Simulation summary

Q: What does r2SCAN+rVV10 give for an InN (0001)A/Ge (111) stack, lattice match 2?
A: The work of separation (WoS) is 2.55 J/m^2 and the d_min (film–substrate) is 1.83 Å.